Computed values

| crystal | case | functional | remark | atoms-in-molecules (AIM) Bader charge of Ga [e] | overall QTAIM (Bader) charge of the ligands [e] | outward displacement Δz of the gallium atom [angstrom] | number of bonds still linking the Ga atom to the surface |
|---|---|---|---|---|---|---|---|
| fivefold site on the (01$\bar{1}$2) surface of GaF$_3$ | top Ga atom (originally bonded to 5 F) carrying 3 SCH3 (the surface has 3 F fewer), A = 2.01 nm² per surface cell | r²SCAN+rVV10 | a state may be metastable | 1.53 | -0.78 | 2.99 | 0 |